PBE0-D3(BJ) gives the gas-phase reaction IrHBr2 → IrBr + HBr (remark: not checked against measurements; the saddle lies below the separated products) a one-step activation enthalpy at 298 K of 155.0 kJ/mol and a one-step activation entropy at 298 K and 1 bar of 6 J/(mol K).
PBE0-D3(BJ)//ωB97X-D3(BJ) predicts that the gas-phase formation of SiCl₃NHNH₂ and HCl from SiCl₄ and N₂H₄ by protonolysis has an enthalpy change from reactants to products at 298 K of 12.2 kJ/mol.
PBEsol predicts that Al interstitial migration in polar orthorhombic HfO₂ (space group Pca2₁) (path: the lowest for long-range travel along one line, charge +1) (remark: not checked against measurements) has a diffusion barrier of 2.10 eV, a migration volume (positive if pressure raises the barrier) of 1.9 Å³, a dE_m/dε for in-plane biaxial strain, (001) plane (ε > 0 in tension) of -62 meV/% and a strain coefficient of the migration energy under uniaxial tension along [100] of -23 meV/%.
r2SCAN + harmonic transition-state theory gives H interstitial migration in AlNi₃ (space group Pm3̄m) (tunneling neglected, 1 bar H₂, assuming a dilute solution and no compound formation) (remark: not checked against measurements; run without spin, though r2SCAN would give the crystal moments; beyond the dilute limit, so only a formal value) a log₁₀[Φ/(atoms m⁻¹ s⁻¹)] at 100 °C of 10.0, a log₁₀[Φ/(atoms m⁻¹ s⁻¹)] at 400 °C of 14.4 and a log₁₀[Φ/(atoms m⁻¹ s⁻¹)] at 800 °C of 16.4.
r2SCAN+rVV10 predicts that wurtzite Al₀.₆₇Sc₀.₃₃N with 2.08% Gd on the cation sublattice (no applied stress, one quasirandom Al₃₁Sc₁₆GdN₄₈ supercell, lowest-energy route found for polarity inversion of 48 f.u., path unconstrained) (remark: not checked against measurements) has a ferroelectric switching energy barrier of 66.3 meV per formula unit.
CCSD(T)//ωB97X-D3(BJ) predicts that the dissociative attachment process e + GeH₂Cl₂ → H⁻ + GeHCl₂ in the gas phase (remark: not checked against measurements) has a thermochemical threshold at 0 K of 2.76 eV.
HSE06 (partly with r2SCAN force constants) + T-matrix and Boltzmann transport gives V on Ga's site in zinc-blende GaP (space group F-43m) (neutral, 2 unpaired electrons, 1e20 defects/cm³) (remark: the same calculation in r2SCAN missed its lab check; leaves out scattering by the defect's spin or reorientation; from a small supercell, whose images affect the defect strongly) a lattice thermal conductivity at room temperature with a boundary scattering length of 20 nm of 7.63 W/m·K, a lattice thermal conductivity at room temperature with a boundary scattering length of 100 nm of 18.9 W/m·K and a lattice thermal conductivity at room temperature with a boundary scattering length of 1000 nm of 41.8 W/m·K.
PBEsol (partly with r2SCAN force constants) + T-matrix and Boltzmann transport predicts that the point defect Rh(Ga) in wurtzite GaN (charge state +2, free-carrier scattering neglected, defect concentration 1 × 10²⁰ cm⁻³) (remark: the same calculation in r2SCAN missed its lab check on dopants that give free carriers; the defect's scattering is probably a little low; from a small supercell, whose images affect the defect strongly) has an average defect scattering rate of 1 THz phonons from the force-constant difference alone of 0.023 ns⁻¹, an average defect scattering rate of 1.5 THz phonons from the force-constant difference alone of 0.14 ns⁻¹, an average defect scattering rate of 2 THz phonons from the force-constant difference alone of 0.52 ns⁻¹, an average defect scattering rate of 3 THz phonons from the force-constant difference alone of 5.8 ns⁻¹, an average defect scattering rate of 4 THz phonons from the force-constant difference alone of 64 ns⁻¹ and an average defect scattering rate of 6 THz phonons from the force-constant difference alone of 47 ns⁻¹.
r2SCAN predicts that a freestanding 1.05 nm thick membrane with (110) surface orientation, made of AlRu (space group Pm3̄m) (slab of 5 atomic layers, ordered O adlayer (7.9 atoms/nm²) on the top surface, 300 K, transport along [001]) (remark: not checked against measurements; magnetic here, unlike the bulk, perhaps spuriously; functionals differ widely on its moments) has a ballistic conductance per width G/W at -0.2 eV relative to the Fermi level of 15.4 G₀/nm, a ballistic conductance per width G/W at -0.1 eV relative to the Fermi level of 14.7 G₀/nm, a ballistic conductance per width G/W at +0.1 eV relative to the Fermi level of 13.2 G₀/nm and a ballistic conductance per width G/W at +0.2 eV relative to the Fermi level of 11.8 G₀/nm.
r2SCAN predicts that an In atom (with a share of the trapped electrons; neighbours O at 2.13, 2.13 and 2.14 Å; nearest metal Zn at 2.92 Å; 2.63 Å from the defect) at an O vacancy holding one H (charge -1; as H on metal; the missing O was bonded to 4 In; nearest metals In at 2.2 Å, In at 2.4 Å, In at 2.5 Å, In at 2.6 Å and In at 2.6 Å) in a-InGaZnO (In:Ga:Zn = 10:1:1) (remark: such values missed their lab check, which had only other elements; a learned potential made the glass; it may ionize in a larger cell; metals trap two of the electrons, and in HSE06 such forms are almost never as stable as charge +1) has a ¹¹⁵In NMR quadrupolar coupling parameter C_Q of -157 MHz and an asymmetry parameter of the nuclear quadrupole interaction of 0.42.
ωB97X-D3(BJ) gives gaseous AlHBr2⁻ (doublet, anion of: dibromohydridoaluminium) a harmonic wavenumber of normal mode 1 of 6 in order of increasing frequency of 88 cm-1, a harmonic wavenumber of normal mode 2 of 6 in order of increasing frequency of 312 cm-1, a harmonic wavenumber of normal mode 3 of 6 in order of increasing frequency of 344 cm-1, a harmonic wavenumber of normal mode 4 of 6 in order of increasing frequency of 540 cm-1, a harmonic wavenumber of normal mode 5 of 6 in order of increasing frequency of 579 cm-1 and a harmonic wavenumber of normal mode 6 of 6 in order of increasing frequency of 1763 cm-1.
r2SCAN+rVV10 gives the reaction Si-CH3 + H2O → Si-OH + CH4 of one molecule with one Si-CH3 bond in OSG (SiCOH) with two methyl groups per three Si atoms (modeled as Si₂₇C₁₈O₄₅H₅₄) (one typical bond, r = 1.84 Å, θ(Si–C–X) = 110°/111°/111°, nearest neighbors of attacked Si: 3 O and 1 C, of leaving C: 3 H and 1 Si) (remark: the glass is a bond-switching model) a theoretical zone-centre energy gap of the cell prior to the molecule's arrival of 6.12 eV, a theoretical zone-centre energy gap of the cell before the neighbouring molecule reacts of 6.03 eV, a theoretical E_LUMO − E_HOMO at Γ for the TS cell of 5.12 eV and a theoretical Eg (supercell, Γ, product state) of 6.17 eV.
HSE06 on r2SCAN+rVV10 geometries predicts that an isolated slab with 6 metal-atom layers built from bulk P42/nmc ZrO₂ in the (110) orientation (indices based on a 3.6 × 3.6 × 5.2 Å unit cell, bare surfaces) (remark: not checked against measurements) has a polymorph energy of the bulk from which the slab was cut, measured from the monoclinic (P21/c) bulk of 95.3 meV per cation.
rev-vdW-DF2//r2SCAN+rVV10 predicts that the reaction O-H* + MoO2Cl2 → O-MoO2Cl* + HCl (first ligand exchange) on AlN(101̄0) surface terminated by one OH per top-layer Al and one H per top-layer N (surface supercell of 0.93 nm²) (remark: r2SCAN+rVV10 missed its lab check on barriers) has an activation barrier relative to the adsorbed state of 0.89 eV, a ΔE‡ measured from the infinitely separated reactants of -0.39 eV, a reverse activation energy from the adsorbed products of 0.19 eV and an energetic span of the reaction path, desorption included (largest rise from any state to a later one) of 0.95 eV.
HSE06 ΔSCF on r2SCAN geometries predicts that the nearest metal to an H on metal at an O vacancy holding one H (charge +1) in amorphous ternary oxide containing indium and gallium in a mole ratio of 3 to 1 (remark: not checked against measurements; a learned potential made the glass; some sites include a lasting rearrangement of the glass) has an intersite spread in the chemical shift of the In 3d photoelectron binding energy (1σ, restricted to the 5 sites where that atom is In) of 0.11 eV.
rev-vdW-DF2 gives the F-transfer step from adsorbed CF₃C(O)CC(O)CF₂O to the Cu(111) surface, CF₃C(O)CC(O)CF₂O* → CF₃C(O)CC(O)CFO* + F* (remark: not checked against measurements) an energy of reaction with all species adsorbed separately of -0.41 eV.
r2SCAN with semicore states predicts that an O atom (bonded to 3 In and 1 Zn at 1.99 to 2.40 Å) in low-density a-InGaZnO₄ (ρ = 5.24 g/cm³) (undefected host, quenched structure no. 7) (remark: such values missed their lab check; a learned potential made the glass; the sign means little, as η is near 1) has an oxygen-17 quadrupolar coupling C_Q of 3.26 MHz.
rev-vdW-DF2 predicts that C2 adsorbed on the Al/Ir termination of IrAl(110) has a shortest adsorbate-to-substrate C–Ir bond distance of 2.01 Å, a shortest adsorbate-to-substrate C–Al bond distance of 2.17 Å and a d(C–C) in the adsorbate of 1.30 Å.
rev-vdW-DF2 predicts that the reaction Mo(N(CH3)2)4(g) → Mo(s) + 2 HN(CH3)2(g) + 2 CH3NCH2(g) (remark: this method missed its lab check, putting depositions too far uphill) has a reaction energy (electronic) of 0.79 eV, a ΔG at 200 °C with each gas at 1 bar of -1.60 eV, a ΔG at 300 °C with each gas at 1 bar of -2.07 eV and a ΔG at 400 °C with each gas at 1 bar of -2.53 eV.
PBE0-D3(BJ)/SMD//B3LYP-D4 gives the aqueous cleavage of the Si-Si bond of SiH(NH2)2-SiH3 (a cluster model of silicon-rich nitride) by HF2⁻ (3 additional explicit H₂O, etchant at 1 mol L⁻¹, associative reaction path) (remark: this method missed its lab check; in ωB97M-V/SMD it lies below a neighboring minimum, so is no barrier from that side) a free energy of the Si–F bond-forming transition state TS1 relative to the isolated reactants at 25 °C of 36.4 kJ/mol.
LAK with a full core hole on r2SCAN geometries gives an O atom (neighbours Zn at 2.05 Å (which has 4 O), In at 2.06 Å (5 O), In at 2.12 Å (6 O), In at 2.16 Å (6 O)) in amorphous In-Ga-Zn oxide (In:Ga:Zn = 1:1:4) (defect-free, quenched sample 4, 1 eV broadening, energy scale calibrated to ZnO's measured peak) (remark: such values missed their lab check; a learned potential made the glass) a photon energy at which the O K-edge absorption cross section first reaches 0.25 Mb of 532.09 eV, an O K-edge XAS centroid (528–548 eV) of 538.62 eV, an oxygen K-edge absorption peak energy (1st of 3 peaks) of 533.7 eV, an O K-edge absorption peak energy (2nd of 3 peaks) of 537.4 eV and an O K-edge absorption peak energy (3rd of 3 peaks) of 541.9 eV.
ωB97M-V/SMD//B3LYP-D4 gives the cleavage of the Si–N bond by HF in water for the Si(NH₂)₃-N(CH₃)₂ cluster model of SiCN (3 additional explicit H₂O, etchant at 1 mol L⁻¹, associative reaction path) (remark: this method missed its lab check) a G_rel of the reactant complex (RC) at 25 °C, with the infinitely separated reactants set to zero of -31.4 kJ/mol, a free energy of the Si–F bond-forming transition state TS1 relative to the isolated reactants at 25 °C of -8.0 kJ/mol, a Gibbs energy of the addition intermediate at 25 °C measured from the isolated reactants of -54.2 kJ/mol, a Gibbs free energy change ΔG on going from the separated reactants to the second TS (Si–N scission) at 25 °C of -45.5 kJ/mol and a ΔGPC relative to isolated reactants (T = 25 °C) of -99.1 kJ/mol.
r2SCAN-D4//ωB97X-D3(BJ) gives the dissociative (e,2e) reaction of gas-phase HCOCl leading to neutral HCO and the Cl⁺ ion (remark: not checked against measurements) a thermochemical threshold at 0 K of 16.60 eV.
HSE06 gives the point defect Si(In) in zinc blende InP (defect charge of +1) an onsite force constant Φii of the silicon atom along any direction of 12.7 eV/Å².
r2SCAN gives the recoil ejection of TiO from the surface of initially clean TiN(100) with 1.4 O atoms added per nm² (TiO recoiling as a unit along the outward normal, bound to the surface by 5 Ti–N bonds, its Ti initially 1.66 Å below the uppermost atom, 0.71 nm² supercell at 0 K) (remark: not checked against measurements) an energy cost of removing a neutral TiO group with both fragment and surface held rigid of 7.71 eV.
ωB97X-D3(BJ) predicts that the gas-phase silylation Ir(CH2CHCHCH2)Cp + SiH4 → Ir(CH2CHCHCH2)(SiH3) + CpH has a S(TS) − ΣS(isolated starting reactants) at 298 K and 1 bar for step 1 of 2 on the singlet path of -137.0 J/(mol K) and a ZPE(TS) − ΣZPE(separated reactants) for step 1 of 2 on the singlet path of 4.0 kJ/mol.
r2SCAN + a Boltzmann size-effect model gives hcp Zn (Fuchs–Sondheimer p = 0, no grain-boundary scattering, averaged over orientations) a film resistivity ρ at t = 5 nm, T = 295 K of 16.2 micro-ohm cm, a film resistivity ρ at t = 10 nm, T = 295 K of 11.8 micro-ohm cm, a film resistivity ρ at t = 20 nm, T = 295 K of 9.45 micro-ohm cm and a film resistivity ρ at t = 50 nm, T = 295 K of 7.98 micro-ohm cm.
B2GP-PLYP-D3(BJ)//ωB97X-D3(BJ) gives the reaction TiCl(NH₂)(g) → TiCl(g) + NH₂(g) (remark: not checked against measurements) a bond strength (BDE, 0 K) of 4.05 eV.
PBEsol predicts that polar orthorhombic (Pca21) HfO₂ with Ba on 3.12% of the cation sites and compensating vacancies on 1.56% of the O sites (coherently strained (001) film, 0% biaxial, disorder represented by one Hf₃₁BaO₆₃ quasirandom cell, single ferroelectric domain, 1-axis long, 3-axis parallel to the fluorite-referenced polarization) (remark: not checked against measurements) has an elastic tensor component C44 of 88 GPa, an elastic tensor component C55 of 85 GPa and an elastic tensor component C66 of 119 GPa.
scalar-relativistic CCSD(T) predicts that an isolated pair of neutral F and Si atoms (lowest electronic state found, relative to the separate atoms) (remark: not checked against measurements) has a potential energy of interaction with the atoms 0.8 Å apart of 73.62 eV, a potential energy of interaction with the atoms 0.9 Å apart of 38.33 eV, a potential energy of interaction with the atoms 1 Å apart of 18.03 eV, a potential energy of interaction with the atoms 1.1 Å apart of 6.545 eV, a potential energy of interaction with the atoms 1.2 Å apart of 0.153 eV and a potential energy of interaction with the atoms 1.3 Å apart of -3.294 eV.
TASK on r2SCAN geometries predicts that InGaZnO₄:Ge (R3m, 11.1% substitution on the Zn site, [Ge] = 1.4×10²¹ cm⁻³) (periodically doped crystal, Ga and Zn segregated by layer, neutral dopants, cell held at the pristine r2SCAN size and shape, no spin-orbit interaction) (remark: not checked against measurements) has a Fermi level relative to the conduction band minimum of the undoped host at the same electron concentration with a jellium background of 1.814 eV.
a collision-limit estimate on CCSD(T)//PBE0-D3(BJ) gives the gas-phase reaction TaF5(OH2) → TaF5 + H2O (remark: not checked against measurements) a log10 of an upper bound on the high-pressure rate constant in s⁻¹ at 200 °C of 6.8, a log10 of an upper bound on the high-pressure rate constant in s⁻¹ at 300 °C of 8.4 and a log10 of an upper bound on the high-pressure rate constant in s⁻¹ at 400 °C of 9.6.